Relaxed structures from a DFT study of these cases:
- an O vacancy with added Cl near the interface of monoclinic HfO2(001) on amorphous SiO2
- an O vacancy near the interface of monoclinic HfO2(001) on amorphous SiO2

They can include metastable forms and reference structures, such as a clean host or a free molecule. Learned potentials proposed many of the starting structures, and made any amorphous part.

A periodic cell (ClHf50O177Si39, charge -1), relaxed in r2SCAN:
267
Lattice="11.4649 0 0 0.1224 11.5557 0 0 0 26.6217" pbc="T T T"
O 0.52 4.088 0.045
O 10.478 1.842 0.095
O 2.861 8.653 0.089
O 7.919 8.839 0.097
O 3.434 11.327 0.077
O 1.155 6.737 0.203
O 6.138 4.172 0.289
O 2.76 2.302 0.504
O 9.63 5.303 0.516
O 0.567 9.318 0.514
O 7.435 0.257 0.613
Hf 5.661 11.409 0.68
O 5.432 7.019 0.755
Hf 3.52 6.788 0.958
Hf 9.973 9.026 0.975
Hf 0.762 2.24 1.219
Hf 7.743 4.5 1.232
Hf 9.105 0.796 1.399
Hf 4.713 3.202 1.383
Hf 2.39 10.109 1.549
Hf 0.114 5.589 1.582
O 3.59 4.901 1.736
Hf 6.802 7.997 1.671
O 1.173 0.323 1.765
O 8.295 2.697 1.794
O 5.834 9.737 1.874
O 10.611 7.362 1.989
O 5.457 1.452 2.353
O 7.73 6.176 2.447
O 10.114 10.699 2.393
O 0.896 3.78 2.537
O 3.273 8.365 2.56
O 10.796 1.756 2.733
O 8.595 8.683 2.709
O 6.279 4.029 2.809
O 1.665 6.284 2.807
O 3.843 10.98 2.764
O 3.535 2.868 3.226
O 10.312 5.127 3.223
O 8.128 0.573 3.277
O 1.234 9.752 3.27
O 5.879 7.598 3.491
Hf 0.195 0.016 3.657
Hf 7.129 2.308 3.685
Hf 2.602 4.63 3.696
Hf 9.477 6.986 3.706
Hf 4.821 9.366 3.746
Hf 3.958 1.065 4.026
Hf 1.757 7.945 4.13
Hf 8.649 10.315 4.098
Hf 10.845 3.364 4.156
Hf 6.303 5.7 4.166
O 1.92 0.805 4.393
O 6.635 10.06 4.438
O 8.84 3.049 4.495
O 4.304 5.411 4.452
O 11.209 7.576 4.549
O 5.853 1.332 5.026
O 10.535 10.565 5.043
O 1.297 3.65 5.092
O 8.207 5.945 5.098
O 3.633 8.268 5.147
O 11.135 1.483 5.335
O 4.354 10.747 5.334
O 6.588 3.797 5.373
O 2.046 6.091 5.401
O 8.931 8.407 5.351
O 3.581 2.047 5.9
O 10.482 4.398 5.947
O 1.346 8.979 5.917
O 8.264 11.312 5.923
O 5.938 6.597 6.035
Hf 1.577 1.74 6.29
Hf 8.465 4.067 6.347
Hf 10.83 8.644 6.338
Hf 6.257 10.983 6.298
Hf 3.907 6.371 6.369
Hf 9.884 0.434 6.725
Hf 5.305 2.762 6.715
Hf 3.087 9.677 6.746
Hf 0.759 5.068 6.789
Hf 7.68 7.362 6.777
O 2.099 11.451 7.026
O 8.963 2.26 7.132
O 4.347 4.544 7.112
O 6.686 9.136 7.06
O 11.306 6.87 7.21
O 10.868 10.292 7.648
O 6.205 1.065 7.656
O 1.638 3.354 7.698
O 8.561 5.667 7.745
O 3.981 7.968 7.745
O 4.764 10.547 7.916
O 0.082 1.297 7.955
O 6.999 3.641 7.982
O 2.43 5.922 8.024
O 9.336 8.218 8
O 8.815 0.108 8.521
O 4.277 2.459 8.53
O 2.001 9.322 8.508
O 11.131 4.704 8.613
O 6.641 7.052 8.645
Hf 7.893 1.902 8.93
Hf 5.644 8.829 8.918
Hf 1.064 11.127 8.91
Hf 3.31 4.222 8.968
Hf 10.223 6.547 9.039
Hf 4.711 0.639 9.314
Hf 0.157 2.882 9.375
Hf 7.064 5.225 9.418
Hf 9.363 9.849 9.37
Hf 2.491 7.567 9.45
O 2.689 0.328 9.62
O 7.376 9.523 9.685
O 5.072 4.923 9.828
O 9.626 2.444 9.884
O 0.526 7.077 9.896
O 11.245 10.105 10.219
O 6.624 0.878 10.257
O 2.014 3.183 10.282
O 8.942 5.459 10.365
O 4.429 7.757 10.361
O 7.311 3.374 10.548
O 5.12 10.256 10.482
O 0.416 0.984 10.579
O 2.83 5.608 10.63
O 9.689 7.937 10.679
O 4.357 1.631 11.082
O 2.089 8.815 11.083
O 8.92 10.973 11.135
O 11.25 3.868 11.255
Hf 2.314 1.212 11.522
Hf 9.216 3.752 11.496
O 6.711 6.136 11.494
Hf 4.72 5.901 11.64
Hf 6.999 10.421 11.593
Hf 0.124 8.237 11.679
Hf 6.22 2.14 11.914
Hf 3.873 9.432 11.89
Hf 10.694 11.457 11.937
Hf 1.57 4.593 12.023
O 3.016 11.119 12.244
Hf 8.415 7.042 12.371
O 7.572 8.762 12.377
O 5.115 3.89 12.549
O 1.478 6.892 12.565
O 10.967 9.764 12.743
O 8.164 2.555 12.82
O 2.578 2.903 12.808
O 6.691 0.443 12.925
O 4.035 7.618 12.938
O 0.699 0.604 13.134
O 9.301 4.979 13.078
O 10.472 7.083 13.124
O 5.365 10.186 13.118
O 3.273 5.343 13.26
O 4.846 1.679 13.615
Si 4.026 3.124 13.551
O 0.483 4.867 13.614
Si 2.733 6.85 13.572
Si 8.985 1.509 13.922
Si 10.569 5.611 13.913
Si 5.303 0.022 14.053
O 1.66 9.813 14.225
O 8.058 6.912 14.354
Si 0.904 11.285 14.488
Cl 10.615 2.618 14.696
O 4.016 11.252 14.868
O 3.809 3.526 15.064
O 2.389 7.392 15.055
O 10.899 10.968 15.131
O 8.116 1.672 15.341
O 6.189 0.065 15.426
O 10.45 5.53 15.522
Si 1.768 8.823 15.52
O 9.125 8.993 15.547
O 1.62 0.409 15.704
Si 8.241 7.636 15.765
O 0.259 8.668 16.069
Si 10.468 9.71 16.055
Si 6.838 1.284 16.24
Si 3.107 11.185 16.158
O 5.87 2.604 16.439
O 6.783 7.941 16.372
Si 4.535 3.521 16.493
O 2.723 9.633 16.554
O 4.78 5.092 16.802
O 8.932 6.813 17.018
Si 10.226 5.853 17.084
O 3.564 0.353 17.48
O 3.429 2.989 17.545
O 10.226 10.258 17.54
O 0.075 6.612 17.646
O 4.574 7.652 17.61
O 7.143 0.746 17.752
Si 6.064 8.297 17.755
Si 4.175 6.106 17.911
O 6.237 9.88 17.925
O 2.583 5.99 18.073
O 10.03 4.635 18.184
Si 3.083 1.637 18.342
O 1.507 1.528 18.676
Si 6.99 11.047 18.748
Si 1.187 6.367 18.779
O 6.649 7.639 19.138
Si 10.032 10.532 19.1
O 4.907 5.653 19.284
O 8.433 10.623 19.391
O 10.695 0.328 19.498
O 3.962 1.689 19.686
Si 10.72 4.344 19.653
O 0.654 5.163 19.721
O 1.367 7.701 19.66
Si 0.379 1.405 19.834
O 11.056 2.801 19.938
O 10.734 9.334 19.95
O 5.941 11.338 19.946
Si 6.118 6.407 20.033
O 7.353 5.414 20.303
Si 0.728 8.896 20.511
O 1.802 10.122 20.473
Si 4.8 0.768 20.702
O 9.78 4.814 20.895
O 1.161 0.996 21.22
O 5.803 1.718 21.527
Si 8.316 4.989 21.527
O 5.479 6.828 21.478
Si 2.177 11.237 21.604
O 3.779 11.546 21.591
O 5.207 4.201 21.988
O 7.737 3.58 22.145
O 0.553 8.457 22.067
Si 6.23 3.003 22.374
Si 5.028 5.71 22.559
O 8.288 6.175 22.665
O 1.692 10.607 23.043
O 3.536 5.848 23.104
Si 0.728 9.325 23.417
O 6.053 2.489 23.911
O 5.995 5.835 23.852
O 10.75 9.801 23.948
Si 7.393 6.603 23.968
O 7.116 8.169 24.234
O 10.116 0.699 24.319
O 11.223 2.987 24.408
O 1.699 4.681 24.351
O 8.258 10.422 24.492
O 3.517 1.445 24.581
Si 3.206 5.19 24.558
O 1.316 8.398 24.601
O 10.704 5.508 24.748
Si 9.788 10.765 24.796
Si 4.795 2.443 24.901
O 4.128 3.904 24.932
Si 0.322 4.361 25.058
Si 11.078 1.612 25.197
O 8.14 6.025 25.291
Si 7.255 9.413 25.284
O 1.111 1.065 25.653
O 3.428 6.238 25.708
O 5.922 10.197 25.706
Si 9.678 6.221 25.769
Si 2.743 1.098 25.969
O 10.126 7.733 25.995
Si 1.36 8.222 26.199
O 5.2 1.838 26.369
O 9.956 10.77 26.413

A periodic cell (ClHf50O177Si39, net moment 1 μB), relaxed in r2SCAN:
267
Lattice="11.4649 0 0 0.1224 11.5557 0 0 0 26.6217" pbc="T T T"
O 0.524 4.083 0.041
O 10.486 1.841 0.093
O 2.876 8.648 0.087
O 7.932 8.834 0.088
O 3.445 11.329 0.071
O 1.171 6.734 0.208
O 6.168 4.166 0.293
O 2.784 2.303 0.505
O 9.635 5.306 0.497
O 0.584 9.317 0.512
O 7.446 0.257 0.617
O 5.453 7.013 0.749
Hf 5.674 11.405 0.674
Hf 3.542 6.784 0.954
Hf 9.992 9.019 0.965
Hf 0.78 2.237 1.206
Hf 7.773 4.492 1.234
Hf 9.125 0.785 1.391
Hf 4.737 3.196 1.371
Hf 2.412 10.108 1.538
Hf 0.131 5.584 1.569
O 3.62 4.899 1.74
Hf 6.826 7.989 1.658
O 1.192 0.317 1.758
O 8.318 2.688 1.803
O 5.863 9.729 1.875
O 10.632 7.355 1.987
O 5.483 1.454 2.353
O 7.756 6.171 2.448
O 10.14 10.693 2.397
O 0.921 3.778 2.53
O 3.3 8.363 2.558
O 10.82 1.753 2.726
O 8.619 8.677 2.704
O 6.307 4.025 2.817
O 1.688 6.28 2.802
O 3.874 10.978 2.753
O 3.561 2.862 3.222
O 10.327 5.117 3.213
O 8.151 0.563 3.277
O 1.265 9.748 3.269
O 5.904 7.588 3.486
Hf 0.223 0.012 3.642
Hf 7.16 2.301 3.678
Hf 2.633 4.625 3.68
Hf 9.503 6.979 3.695
Hf 4.853 9.359 3.731
Hf 3.993 1.062 4.012
Hf 10.872 3.359 4.139
Hf 1.788 7.939 4.115
Hf 8.683 10.306 4.086
Hf 6.333 5.694 4.158
O 1.954 0.806 4.381
O 6.67 10.045 4.441
O 8.871 3.039 4.501
O 4.335 5.401 4.457
O 11.241 7.571 4.542
O 5.886 1.321 5.028
O 10.568 10.553 5.039
O 1.325 3.641 5.084
O 8.236 5.935 5.1
O 3.668 8.254 5.144
O 11.164 1.473 5.32
O 8.961 8.397 5.348
O 4.387 10.734 5.328
O 6.623 3.79 5.386
O 2.077 6.084 5.397
O 3.619 2.047 5.898
O 10.516 4.396 5.94
O 1.387 8.968 5.917
O 8.302 11.306 5.923
O 5.971 6.597 6.037
Hf 1.613 1.747 6.258
Hf 8.504 4.06 6.343
Hf 10.868 8.641 6.316
Hf 6.298 10.974 6.282
Hf 3.943 6.364 6.358
Hf 9.922 0.426 6.705
Hf 5.343 2.755 6.709
Hf 3.135 9.66 6.725
Hf 0.793 5.066 6.768
Hf 7.712 7.354 6.762
O 2.145 11.444 7
O 9.005 2.251 7.139
O 4.393 4.541 7.117
O 6.731 9.132 7.072
O 11.338 6.868 7.207
O 10.911 10.288 7.636
O 6.254 1.058 7.658
O 1.68 3.36 7.687
O 8.597 5.669 7.748
O 4.031 7.963 7.746
O 0.13 1.302 7.922
O 4.811 10.541 7.912
O 7.049 3.632 8.009
O 2.471 5.922 8.023
O 9.369 8.221 7.994
O 8.86 0.094 8.528
O 4.329 2.455 8.537
O 2.057 9.321 8.512
O 11.157 4.697 8.599
O 6.687 7.052 8.659
Hf 1.141 11.138 8.844
Hf 7.947 1.891 8.93
Hf 5.684 8.824 8.919
Hf 3.358 4.222 8.957
Hf 10.258 6.54 9.019
Hf 4.782 0.625 9.282
Hf 0.206 2.886 9.339
Hf 9.383 9.825 9.338
Hf 7.105 5.224 9.42
Hf 2.538 7.558 9.44
O 2.766 0.331 9.586
O 7.416 9.55 9.702
O 5.118 4.913 9.84
O 9.68 2.424 9.889
O 0.568 7.049 9.89
O 11.299 10.109 10.172
O 6.674 0.87 10.268
O 2.053 3.188 10.264
O 8.987 5.452 10.372
O 4.466 7.76 10.367
O 0.51 0.974 10.515
O 5.153 10.255 10.495
O 7.367 3.361 10.599
O 2.875 5.606 10.637
O 9.731 7.936 10.662
O 4.418 1.622 11.079
O 2.117 8.768 11.106
O 11.293 3.865 11.233
O 8.976 11.016 11.191
Hf 2.389 1.228 11.466
Hf 9.275 3.75 11.482
O 6.747 6.143 11.491
Hf 4.754 5.905 11.64
Hf 7.029 10.441 11.61
Hf 0.168 8.148 11.68
Hf 10.834 11.342 11.756
Hf 6.232 2.137 11.909
Hf 3.89 9.441 11.899
Hf 1.599 4.585 12.021
O 2.971 11.113 12.232
Hf 8.427 7.041 12.375
O 7.615 8.779 12.377
O 5.158 3.9 12.569
O 1.502 6.816 12.593
O 11.034 9.706 12.694
O 2.617 2.898 12.772
O 6.732 0.469 12.95
O 8.323 2.476 12.865
O 4.051 7.619 12.94
O 0.579 0.603 13.122
O 9.315 4.92 13.11
O 10.491 7.026 13.115
O 5.378 10.235 13.126
O 3.32 5.324 13.283
O 4.883 1.718 13.619
Si 4.037 3.155 13.561
O 0.478 4.768 13.617
Si 2.771 6.831 13.594
Si 10.592 5.565 13.922
Si 5.332 0.071 14.074
O 1.649 9.796 14.21
Si 8.804 1.776 14.292
O 8.018 6.889 14.331
Si 0.839 11.243 14.453
Cl 10.6 2.519 14.928
O 4.045 11.312 14.881
O 3.7 3.475 15.073
O 2.408 7.398 15.061
O 10.838 10.897 15.095
O 6.244 0.181 15.438
O 10.479 5.524 15.529
Si 1.79 8.833 15.526
O 1.571 0.401 15.637
O 7.857 2.128 15.561
O 9.156 8.88 15.593
Si 8.187 7.578 15.766
O 0.3 8.68 16.119
Si 10.464 9.666 16.088
Si 3.076 11.232 16.128
O 6.742 7.973 16.344
Si 6.652 1.405 16.394
O 2.749 9.671 16.527
Si 4.292 3.555 16.558
O 5.585 2.597 16.661
O 4.588 5.125 16.783
O 8.79 6.659 16.988
Si 10.152 5.804 17.088
O 3.486 0.436 17.444
O 10.193 10.269 17.548
O 3.14 3.061 17.577
O 4.506 7.696 17.554
O 11.37 6.662 17.716
Si 5.997 8.329 17.718
O 7.052 0.793 17.838
Si 4.057 6.176 17.895
O 6.154 9.917 17.882
O 2.462 6.092 18.03
O 10.01 4.548 18.141
Si 2.945 1.659 18.357
O 1.392 1.434 18.716
Si 1.078 6.398 18.788
Si 6.897 11.042 18.773
O 6.57 7.674 19.105
Si 9.947 10.514 19.114
O 4.804 5.718 19.257
O 8.342 10.581 19.373
O 10.565 0.321 19.552
Si 10.674 4.32 19.635
O 3.886 1.712 19.659
O 0.61 5.139 19.69
O 1.282 7.704 19.694
Si 0.272 1.372 19.885
O 10.991 2.788 19.974
Si 6.041 6.44 20.003
O 10.648 9.32 19.966
O 5.835 11.312 19.961
O 7.274 5.436 20.252
Si 0.644 8.902 20.538
O 1.713 10.133 20.49
Si 4.714 0.789 20.688
O 9.715 4.847 20.831
O 1.053 0.985 21.273
O 5.735 1.743 21.484
Si 8.254 5.011 21.468
O 5.43 6.852 21.46
O 3.571 0.027 21.585
Si 2.102 11.24 21.626
O 5.172 4.225 21.978
O 7.694 3.592 22.081
O 0.489 8.456 22.09
Si 6.191 3.016 22.337
Si 5.005 5.735 22.552
O 8.25 6.192 22.608
O 3.52 5.863 23.114
O 1.661 10.595 23.067
Si 0.703 9.31 23.44
O 5.985 5.861 23.835
O 6.05 2.486 23.873
Si 7.391 6.616 23.936
O 10.733 9.78 23.992
O 7.127 8.182 24.216
O 10.129 0.693 24.32
O 11.213 2.991 24.403
O 1.718 4.645 24.357
O 8.25 10.446 24.505
O 3.526 1.448 24.574
Si 3.216 5.18 24.56
O 1.319 8.378 24.603
O 10.733 5.52 24.738
Si 9.782 10.773 24.81
Si 4.81 2.44 24.886
O 4.155 3.906 24.936
Si 0.33 4.357 25.05
Si 11.084 1.615 25.193
O 8.161 6.032 25.242
Si 7.259 9.414 25.278
O 1.123 1.085 25.66
O 3.433 6.225 25.715
Si 9.688 6.223 25.746
O 5.922 10.186 25.713
Si 2.759 1.103 25.963
O 10.141 7.729 25.997
Si 1.375 8.215 26.199
O 5.222 1.833 26.355
O 9.957 10.778 26.429

A periodic cell (ClHf50O177Si39, net moment 1 μB), relaxed in r2SCAN:
267
Lattice="11.4649 0 0 0.1224 11.5557 0 0 0 26.6217" pbc="T T T"
O 0.525 4.084 0.038
O 10.484 1.84 0.088
O 2.874 8.649 0.08
O 7.933 8.846 0.1
O 3.443 11.325 0.077
O 1.168 6.735 0.195
O 6.145 4.168 0.286
O 2.772 2.301 0.499
O 9.643 5.301 0.52
O 0.582 9.317 0.502
O 7.446 0.263 0.607
O 5.455 7.023 0.742
Hf 5.672 11.411 0.676
Hf 3.545 6.789 0.941
Hf 9.99 9.024 0.966
Hf 0.773 2.24 1.207
Hf 7.753 4.501 1.224
Hf 9.117 0.794 1.389
Hf 4.722 3.199 1.373
Hf 2.404 10.106 1.539
Hf 0.131 5.588 1.571
O 3.609 4.907 1.739
Hf 6.821 7.997 1.667
O 1.187 0.321 1.761
O 8.306 2.698 1.794
O 5.856 9.739 1.88
O 10.63 7.362 1.988
O 5.472 1.456 2.351
O 7.746 6.176 2.445
O 10.129 10.699 2.39
O 0.913 3.78 2.529
O 3.292 8.365 2.558
O 10.811 1.755 2.726
O 8.614 8.68 2.712
O 6.295 4.032 2.808
O 1.677 6.284 2.808
O 3.858 10.978 2.763
O 3.546 2.865 3.219
O 10.325 5.125 3.215
O 8.138 0.568 3.27
O 1.249 9.748 3.263
O 5.889 7.593 3.486
Hf 0.216 0.015 3.644
Hf 7.146 2.307 3.674
Hf 2.623 4.632 3.685
Hf 9.499 6.983 3.698
Hf 4.84 9.365 3.739
Hf 3.977 1.066 4.016
Hf 10.862 3.365 4.138
Hf 1.779 7.944 4.12
Hf 8.672 10.315 4.088
Hf 6.321 5.7 4.158
O 1.94 0.803 4.394
O 6.66 10.046 4.447
O 8.859 3.039 4.497
O 4.325 5.401 4.465
O 11.231 7.574 4.549
O 5.87 1.329 5.024
O 10.555 10.565 5.04
O 1.314 3.649 5.087
O 8.223 5.944 5.095
O 3.655 8.263 5.152
O 11.155 1.484 5.329
O 4.377 10.742 5.336
O 6.608 3.796 5.373
O 2.07 6.094 5.401
O 8.954 8.403 5.36
O 3.601 2.061 5.893
O 10.5 4.411 5.925
O 1.371 8.987 5.912
O 8.289 11.324 5.918
O 5.961 6.607 6.039
Hf 1.598 1.752 6.274
Hf 8.489 4.072 6.332
Hf 10.858 8.64 6.329
Hf 6.286 10.98 6.286
Hf 3.932 6.37 6.368
Hf 9.914 0.435 6.707
Hf 5.327 2.762 6.705
Hf 3.114 9.668 6.737
Hf 0.775 5.073 6.766
Hf 7.705 7.363 6.768
O 2.139 11.46 7.026
O 9.004 2.267 7.146
O 4.381 4.548 7.131
O 6.724 9.143 7.085
O 11.329 6.875 7.213
O 6.231 1.067 7.65
O 10.892 10.292 7.645
O 1.661 3.369 7.699
O 8.575 5.675 7.739
O 4.013 7.97 7.762
O 0.11 1.309 7.945
O 4.793 10.539 7.919
O 7.028 3.639 7.978
O 2.454 5.928 8.029
O 9.363 8.214 8.019
O 8.84 0.102 8.516
O 4.288 2.443 8.526
O 2.018 9.318 8.507
O 11.126 4.705 8.559
O 6.664 7.053 8.663
Hf 7.934 1.899 8.909
Hf 5.681 8.827 8.928
Hf 1.102 11.141 8.869
Hf 3.327 4.218 8.965
Hf 10.248 6.534 9.039
Hf 4.731 0.617 9.277
Hf 9.393 9.848 9.349
Hf 0.177 2.92 9.369
Hf 7.087 5.222 9.403
Hf 2.515 7.566 9.443
O 2.728 0.268 9.639
O 7.418 9.545 9.706
O 9.653 2.428 9.936
O 5.096 4.896 9.86
O 0.549 7.104 9.894
O 6.628 0.856 10.239
O 11.277 10.15 10.215
O 2.032 3.176 10.289
O 8.945 5.442 10.355
O 4.455 7.736 10.394
O 7.324 3.346 10.522
O 5.162 10.233 10.499
O 0.475 1.005 10.556
O 2.844 5.606 10.629
O 9.72 7.928 10.714
O 4.354 1.624 11.06
O 11.266 4.063 11.142
O 2.131 8.82 11.11
O 8.978 11.006 11.137
Hf 2.352 1.171 11.515
Hf 9.223 3.746 11.535
O 6.724 6.123 11.531
Hf 4.729 5.902 11.642
Hf 7.056 10.459 11.594
Hf 0.152 8.206 11.706
Hf 6.183 2.175 11.807
Hf 10.788 11.45 11.838
Hf 3.903 9.412 11.899
Hf 1.571 4.597 12.014
O 3.137 11.117 12.304
Hf 8.433 7.053 12.371
O 7.555 8.778 12.36
O 5.073 3.808 12.557
O 1.499 6.854 12.575
O 11 9.766 12.711
O 2.55 2.862 12.812
O 7.091 0.589 12.906
O 7.87 2.814 12.909
O 4.035 7.659 13.02
O 0.843 0.437 13.081
O 9.299 5.039 13.066
O 5.472 10.389 13.103
O 10.514 7.1 13.185
Cl 10.475 2.306 13.348
O 3.306 5.345 13.265
Si 3.998 3.034 13.546
O 4.758 1.524 13.618
O 0.463 4.805 13.629
Si 2.742 6.834 13.608
Si 8.324 1.436 13.733
Si 10.577 5.607 13.932
Si 5.171 11.52 14.23
O 1.649 9.674 14.253
O 8.084 6.969 14.354
Si 0.915 11.152 14.442
O 10.866 10.963 15.039
O 3.804 3.443 15.055
O 2.317 7.295 15.106
O 3.953 10.905 15.068
O 8.088 1.714 15.336
O 6.114 0.174 15.42
O 10.398 5.382 15.53
Si 1.628 8.695 15.563
O 8.969 9.133 15.579
O 1.579 0.32 15.679
Si 8.228 7.683 15.771
O 11.534 8.588 15.964
Si 10.384 9.752 16.014
Si 6.803 1.347 16.279
Si 2.946 11.033 16.304
O 6.761 7.862 16.402
O 5.872 2.67 16.481
Si 4.496 3.529 16.497
O 2.456 9.521 16.701
O 4.704 5.106 16.758
O 9.029 6.903 16.98
Si 10.247 5.848 17.072
O 3.405 2.939 17.524
O 10.286 10.339 17.502
O 3.447 0.272 17.552
O 0.151 6.551 17.576
O 4.555 7.667 17.631
O 7.133 0.758 17.749
Si 6.054 8.296 17.769
Si 4.183 6.11 17.919
O 6.237 9.887 17.872
O 2.608 5.961 18.141
O 10.002 4.682 18.217
Si 3.04 1.62 18.368
O 1.467 1.56 18.696
Si 6.983 11.038 18.732
Si 1.195 6.356 18.786
Si 10.039 10.549 19.072
O 4.986 5.627 19.236
O 6.642 7.678 19.164
O 8.433 10.606 19.336
O 10.666 0.346 19.522
O 1.347 7.713 19.631
O 3.961 1.686 19.678
Si 10.701 4.367 19.681
O 0.639 5.177 19.738
Si 0.347 1.424 19.864
O 10.731 9.338 19.905
O 5.93 11.326 19.924
O 11.023 2.818 19.954
Si 6.14 6.416 20.038
O 7.387 5.448 20.317
Si 0.718 8.907 20.492
O 1.788 10.137 20.459
Si 4.8 0.762 20.697
O 9.791 4.835 20.938
O 1.15 1.004 21.233
O 5.816 1.712 21.504
O 5.458 6.818 21.464
Si 8.323 5.002 21.556
Si 2.169 11.24 21.602
O 3.774 11.547 21.58
O 5.209 4.194 21.974
O 0.54 8.466 22.046
O 7.736 3.584 22.144
Si 6.232 2.997 22.363
Si 5.024 5.7 22.553
O 8.291 6.179 22.697
O 1.693 10.6 23.036
O 3.532 5.835 23.094
Si 0.728 9.318 23.407
O 5.989 5.828 23.847
O 6.051 2.476 23.895
O 10.753 9.791 23.948
Si 7.382 6.598 23.992
O 7.105 8.164 24.25
O 10.124 0.692 24.313
O 1.696 4.686 24.348
O 11.229 2.982 24.4
O 8.263 10.417 24.489
O 3.521 1.432 24.575
Si 3.207 5.181 24.55
O 1.324 8.389 24.587
O 10.693 5.499 24.743
Si 9.794 10.761 24.792
Si 4.797 2.434 24.892
O 4.127 3.893 24.923
Si 0.32 4.358 25.05
Si 11.084 1.608 25.19
O 8.128 6.022 25.318
Si 7.26 9.414 25.287
O 1.118 1.065 25.656
O 3.443 6.227 25.7
O 5.928 10.198 25.711
Si 9.677 6.216 25.77
Si 2.751 1.094 25.965
O 10.13 7.726 25.994
Si 1.374 8.218 26.186
O 5.207 1.833 26.361
O 9.965 10.769 26.411
